ferroelectric lithium niobate, sodium replacing lithium by r2SCAN (remark: this charge state isn't settled) → local magnetic moment on the Na atom in charge state +3, within its PAW sphere 0.00 Bohr magnetons
low-density a-InGaZnO4 (ρ = 4.75 g/cm³), O atom (neighbours Zn at 1.89 Å (which has 4 O), In at 2.06 Å (5 O), In at 2.11 Å (5 O); H at 2.29 Å; 2.29 Å from the defect) at interstitial H (charge 0; as H on metal; nearest metals In at 2.3 Å, In at 2.5 Å, In at 2.6 Å, Ga at 2.7 Å and In at 2.8 Å) by r2SCAN (remark: a learned potential made the glass; the structure isn't a minimum in HSE06; this form is never the stable one in HSE06) → l = 0 component of the spin population in the atom's PAW augmentation sphere 0.006 electrons, α minus β p-electron population in the atom's PAW sphere 0.077 electrons
amorphous Si2N2O functionalized with NH2 at 1.7/nm², OH at 3.4/nm² and NH at 3.4/nm², reaction O-H* + HfCl4 → O-HfCl3* + HCl at a full inhibitor layer of (dimethylamino)trimethylsilane (bound by SiMe3(NMe2) + H* → SiC3H9* + C2H7N; 2.5 per nm²), 1.18 nm² cell by rev-vdW-DF2//r²SCAN+rVV10 (remark: not checked against measurements; from a constrained structure, not a true saddle; its edge-sharing tetrahedra may be unusually reactive; one patch of a glass that a learned potential made; the slab has a lower form) → apparent activation energy relative to the separated reactants 1.87 eV, activation energy from the adsorbed state 2.14 eV, ΔE‡ shift of the TS level by the inhibitor (inhibited − uninhibited, best site on each) 2.61 eV
gas-phase dissociative ionization e⁻ + AlH(nBu) → AlH + nBu⁺ (rearranged) + 2 e⁻ by B2GP-PLYP-D3(BJ)//ωB97X-D3(BJ) (remark: not checked against measurements) → thermochemical threshold at 0 K 8.81 eV
S-covered Cu(111) at a coverage of 1.5 S atoms/nm², starting from the clean surface, 0.66 nm² cell by r²SCAN+rVV10 (remark: from a provisional projection) → pre-modification mean ICOHP of the Cu-Cu back bonds that survive, at surface Cu that becomes bonded to 1 added S -0.86 eV, ICOHP_avg,after of retained Cu–Cu back bonds for surface Cu coordinated by 1 added S -0.75 eV
polar orthorhombic (Pca21) ZrO2 with Ba on 3.12% of the cation sites and compensating vacancies on 1.56% of the O sites, (001) film at -2% biaxial strain, one quasi-random Zr31BaO63 cell, uniform polarization reversal with oxygen crossing the cation planes, through Pbcm by r²SCAN+rVV10 → mean anion displacement between the two polarization states, relative to the cations 0.652 Å, mean effective charge of an anion over its switching displacement -1.97 e
Nb3P (P42/n) by optB88-vdW//rev-vdW-DF2 (remark: not checked against measurements) → ΔGf(200 °C) in the harmonic approximation, relative to solid Nb and black P -0.597 eV atom⁻¹, ΔGf(300 °C) in the harmonic approximation, relative to solid Nb and black P -0.592 eV atom⁻¹, ΔGf(400 °C) in the harmonic approximation, relative to solid Nb and black P -0.586 eV atom⁻¹
gas-phase abstraction Ru(dmpd)2 + CH3 → Ru(CH3C(CH2)CHC(CH2)CH2)(dmpd) + CH4, dmpd: 2,4-dimethylpentadienyl by ωB97X-D3(BJ) → C–H interatomic distance for the bond that reacts in the first reactant 1.10 Å, Mayer bond order of the reacting C-H bond in the first reactant 0.95, Hirshfeld partial charge on the Ru atom of the first reactant 0.38 e, C Hirshfeld charge (reaction site, first reactant) -0.11 e
process CHF2CN(g) + e⁻ → CF2CN(g) + H⁺(g) + 2e⁻, parent molecule: difluoroacetonitrile by PBE0-D3(BJ)//ωB97X-D3(BJ) → thermochemical threshold at 0 K 17.46 eV
SiHBr2 adsorbed on Si-terminated Mo3Si(110) by r²SCAN+rVV10//rev-vdW-DF2 (remark: the same calculation in rev-vdW-DF2 missed its lab check) → reaction energy to form it from the gases HBr, SiH4 and H2 -3.01 eV
hydrogen-passivated (2×1) reconstruction of the germanium (001) surface, outside the reaction site, reaction SiH3* + H* → SiH2* + H2(g) (elimination from an adsorbed fragment; the group's H leaves with the other site's H) at neighbouring atoms of two dimers in one row (Ge-SiH3 and Ge-H), 2.56 nm² cell by HSE06-D3(BJ)//r²SCAN+rVV10 with a ωB97M-V cluster correction (remark: not checked against measurements; the path's product lies well above the lowest) → energy of reaction to the separated products 2.29 eV, E_rxn, adsorbed final state, no desorption 2.21 eV, desorption energy of the gas-phase product 0.07 eV
Li2AuGe (F-43m), r2SCAN structure by PBEsol + Boltzmann transport with a constant relaxation time (remark: the same calculation in r2SCAN missed its lab check on Hall coefficients for a constant mean free path) → initial slope dρ_H/dB of the ordinary Hall resistivity at 295 K (negative if electron-like) 1.90 ×10⁻¹⁰ m³/C